First-principles data

| Crystal | Space group | Case | Method | Remark | Result |
|---|---|---|---|---|---|
| the aqueous half-reaction [Fe(C6H5O7)(H2O)3] + e⁻ ⇌ [Fe(C6H5O7)(H2O)3]⁻ | - | ligand, in any protonation state: citrate | ωB97M-V/C-PCM//B3LYP-D4 with no outer waters and a literature proton hydration energy | the same calculation in ωB97M-V/SMD missed its lab check | standard reduction potential vs SHE 0.71 V |
| tetragonal (P4mm) PbTiO3(001) sandwiched between RuO2-terminated SrRuO3(001) electrodes under short-circuit conditions | - | film: 25 cation layers, termination: PbO, electrodes: SrRuO3 (cubic perovskite) strained to the film, model: abrupt single-domain | r²SCAN+rVV10 | not checked against measurements; carriers spilled into the film in r2SCAN+rVV10, so barriers and fields reflect a pinned band edge, not the interface | out-of-plane electric field in the film (negative if it opposes the polarization) -2.8 MV/cm |
| clean Ge(111)-2x2, adatom model | - | reaction PH3(g) → PH2* + H* (dissociative adsorption; PH2 goes to the Ge rest atom and H to the Ge adatom) at an adatom and the nearest rest atom (bare Ge and bare Ge), 1.66 nm² supercell | HSE06-D3(BJ)//r²SCAN+rVV10 | r2SCAN+rVV10 missed its lab check on barriers | activation barrier (from the adsorbed state) 0.40 eV; transition-state energy (relative to the separated reactants) -0.02 eV; reverse barrier 1.10 eV; overall barrier (largest rise from any state to a later one) 0.40 eV |
| dissociative ionization of gas-phase SiFCl2 by electron impact to give SiFCl⁺ + Cl + 2e⁻ | - | - | r²SCAN-D4//ωB97X-D3(BJ) | not checked against measurements | thermochemical threshold energy at 0 K 12.89 eV |
| O3 adsorption on fluorinated rutile-phase SnO2(110) (4.7 F_t and 4.7 F_br per nm²) | - | adsorbed without dissociation, 0.78/nm² | r²SCAN+rVV10 | not checked against measurements; depends on the slab's thickness | adsorption energy (negative if bound) -0.36 eV |
| amorphous 5:1:6 indium-gallium-zinc oxide | - | Zn atom (neighbours O at 1.94, 1.95, 1.97 and 2.00 Å; nearest metal Zn at 2.85 Å; 3.74 Å from the defect) at interstitial H (charge +1; as a hydroxyl; nearest metals Zn at 2.5 Å, Zn at 2.6 Å, In at 2.7 Å, In at 3.0 Å and Zn at 3.3 Å) | LAK ΔSCF on r²SCAN geometries | not checked against measurements; a learned potential made the glass; without the cell's charged background, about 0.2 eV higher per unit of positive charge | core-level Zn 2p binding-energy shift (relative to its element's mean in the defect-free film) -0.58 eV |
| amorphous oxide of In and Zn in the atomic ratio 1:1 | - | O atom (bonded to 3 In and 1 Zn; 3.88 Å from the defect) at interstitial H (charge +1; as a hydroxyl; nearest metals Zn at 2.3 Å, Zn at 2.5 Å, In at 2.6 Å, Zn at 2.9 Å and In at 2.9 Å) | r2SCAN meta-GGA | not checked against measurements; a learned potential made the glass; without the cell's charged background, about 0.2 eV higher per unit of positive charge; with the core hole its sign may differ | initial-state O 1s binding-energy shift (relative to its element's mean in the defect-free film) 0.18 eV; initial-state O 1s binding-energy shift (relative to the same atom without the defect) 0.05 eV |
| 4H-SiC(0001), with one H on each top Si atom, after adsorbing 6.1 HF per nm² | - | 0.98 nm² supercell | rev-vdW-DF2//r²SCAN+rVV10 | a rebuilt layer, which a real surface needn't reach; on the hexagonally stacked one of this polytype's two terraces; r2SCAN+rVV10 missed its lab check on level shifts | shift of the vacuum level from the unmodified surface (against the potential deep in the slab) 0.69 eV |
| HCl on clean hexagonal La2O3(0001) | - | adsorbed without dissociation, 0.83/nm² | r²SCAN+rVV10 | at best metastable, as a reacted form is lower in r2SCAN+rVV10 | deformation energy of the surface 0.01 eV; deformation energy of the adsorbate 0.00 eV; interaction energy of the deformed adsorbate and surface -0.28 eV; nonlocal dispersion term of the adsorption energy -0.11 eV; zero-point energy change on adsorption 0.04 eV; highest harmonic wavenumber of the adsorbate 2926 cm-1 |
| amorphous InGaZnO4 | - | Zn atom (bonded to 5 O; 3.61 Å from the defect) at interstitial H (charge -1; as H on metal; nearest metals Zn at 1.7 Å, In at 1.9 Å, Zn at 2.4 Å, In at 3.1 Å and Ga at 3.5 Å) | r2SCAN meta-GGA | such values missed their lab check; a learned potential made the glass; usually not the lowest form at this charge | quadrupole coupling C_Q of ⁶⁷Zn -16.6 MHz; field-gradient asymmetry η 0.79 |
| an extra Mo atom in amorphous AlN | - | Fermi level at mid-gap | HSE06 on r²SCAN geometries | not checked against measurements; a learned potential made the glass | most stable charge state 1 e |
| NH3 adsorbed on Ru(10-15) | - | - | detailed balance with unit sticking on optB88-vdW//rev-vdW-DF2 | the same calculation in rev-vdW-DF2 missed its lab check on binding energies | log10 of the desorption rate constant in s⁻¹ (200 °C) 1.9; log10 of the desorption rate constant in s⁻¹ (300 °C) 4.1; log10 of the desorption rate constant in s⁻¹ (400 °C) 5.7 |
| amorphous SiBCN with 8 at.% H (Si28B24N54C8H10 model) | - | one H2O molecule, site of lowest insertion energy in one supercell, nearest atom of the unperturbed glass 1.9 Å from its center, tightest contact O–B 1.61 Å | PBE0-D3(BJ) on r²SCAN+rVV10 geometries | not checked against measurements; the glass is a bond-switching model; for the intact gas, which may also react with the glass | solution energy (from the free gas, negative if bound) -1.20 eV |
| second transition state in the aqueous cleavage of the Si-O bond of Si(C2H5)(OH)2-OSiH3 (a cluster model of a low-k film or a silane's monolayer) by acid hydrolysis with H3O⁺ | - | 3 further explicit waters, etchant at 1 mol/L, associative path; at this point: Si-O breaks and H transfer | ωB97M-V/SMD//B3LYP-D4 | - | Si-O Wiberg bond order (bond to the leaving group) 0.26; intrinsic atomic orbital charge on the central Si 1.79 e; intrinsic atomic orbital charge on the leaving O -0.85 e |
| otherwise H-covered Si(110) | - | band of the antisymmetric deformation of SiH3 bonded to Ge (2 modes per cell) at the reacting site after the step SiH4(g) → SiH3* + H* (at two bonded surface atoms (bare Ge and bare Ge)), 1.3 nm² cell | GGA-PBEsol | not checked against measurements; the product may have lower forms; rough, from few k-points | infrared intensity (per cell, summed over both in-plane directions) 160 km/mol |
| gas-phase dissociation BMe2(OH) → BMe(OH) + CH3 | - | - | B2GP-PLYP-D3(BJ)//ωB97X-D3(BJ) | not checked against measurements | bond dissociation energy at 0 K 4.31 eV |
| beta-Si3N4 | P63/m | vacancy of N next to a vacancy of Si, on the N site with 3 Si neighbours at a mean 1.73 Å, net spin 2 μB at charge +1 and 1 μB at charge 0 | HSE06 hybrid DFT | such barriers missed their lab check, and real ones can be far lower | Marcus capture barrier (hole capture at charge 0) 0.01 eV |
| bare W(110) | - | reaction Mo(NMe2)4 → C8H23MoN4* + H* (by C-H scission; Mo(NMe2)4 = tetrakis(dimethylamido)molybdenum) at a full inhibitor layer of butanethiol (bound by BuSH → C4H9* + S* + ½ H2; 2.7 per nm²), 1.48 nm² cell | rev-vdW-DF2//r²SCAN+rVV10 | not checked against measurements | transition-state energy (relative to the separated reactants) 0.42 eV; activation barrier (from the adsorbed state) 1.31 eV; shift of the transition-state energy by the inhibitor (inhibited less uninhibited surface, each at its best site) 4.24 eV; reaction energy (from the separated reactants to the adsorbed products) -0.29 eV |
| aqueous-phase Si–N bond cleavage by H2O in the silicon nitride model cluster Si(OH)3-NHSiF3 | - | neat H₂O, associative path, 3 added explicit H₂O | ωB97M-V/SMD//B3LYP-D4 | this method missed its lab check | Gibbs energy of the reactant complex relative to the separated reactants (25 °C) 9.3 kJ/mol; Gibbs energy of the intermediate relative to the separated reactants (adduct, 25 °C) 81.5 kJ/mol; Gibbs energy of the second transition state relative to the separated reactants (Si-N breaks and H transfer, 25 °C) 86.7 kJ/mol; Gibbs energy of the product complex relative to the separated reactants (25 °C) -14.1 kJ/mol |
| conversion of [SiH2(BH3)(SiH2OH)]⁻ and HF to [SiH3(BH3)]⁻ and SiH2F(OH) in water | - | solutes in molecular (undissociated) form, 1 M in pure water, implicit solvation only | DLPNO-CCSD(T)/CBS//B3LYP-D4 plus ωB97M-V/SMD solvation | ωB97M-V favors borates' fluorination far too much, to judge by measurements; the continuum hydrates HF too weakly; continuum solvation is poor at so high a charge | Gibbs energy of reaction at 25 °C -143.4 kJ/mol |
| clean monoclinic HfO2(001) surface | - | etch step HCl(g) → Cl (on 2 Hf) + H (on 1 O) (HCl splitting its H-Cl bond, starting over Hf and O), 1.06 nm² supercell | ωB97M-V//r²SCAN+rVV10 | not checked against measurements; other bonds change too; the surface is metastable, as it has a lower form | energy of the same dissociation (from the separated reactants to its lowest product found, which may be bonded otherwise than in the equation) -3.09 eV |
| hydrogenated amorphous silicon carbide (a-SiC:H, 42 at.% H, Si40C44H60 cell) | - | one CO2 molecule, diffusion bottleneck in a single cell, its center 1.73 Å from the closest atom of the guest-free glass, closest contact d(O–H) = 2.02 Å | transition-state theory on r²SCAN+rVV10 | not checked against measurements; the glass is a bond-switching model; for the intact gas, which may also react with the glass; uncertain by an order of magnitude or more; a real film may be far more permeable | log10 of the permeability in mol/(m s Pa) (that cell's, dilute gas, 25 °C) -35.2; log10 of the permeability in mol/(m s Pa) (that cell's, dilute gas, 200 °C) -28.2; log10 of the permeability in mol/(m s Pa) (that cell's, dilute gas, 400 °C) -24.5 |
| Mo(PF)F on the (110) surface of molybdenum | - | - | RPBE//rev-vdW-DF2 | the same calculation in rev-vdW-DF2 missed its lab check | formation energy (against Mo(s), HF(g), PH3(g) and H2(g)) -2.43 eV |
| cobalt disilicide | Fm-3m | freestanding 1.77 nm (100) film, conduction along [001] at 300 K, 13 layers of atoms, each face ending in silicon | RPBE on rescaled r²SCAN geometries | not checked against measurements | ballistic conductance per width (Fermi level shifted by -0.2 eV) 19.6 G₀/nm; ballistic conductance per width (Fermi level shifted by -0.1 eV) 19.6 G₀/nm; ballistic conductance per width (Fermi level shifted by +0.1 eV) 17.9 G₀/nm; ballistic conductance per width (Fermi level shifted by +0.2 eV) 16.6 G₀/nm |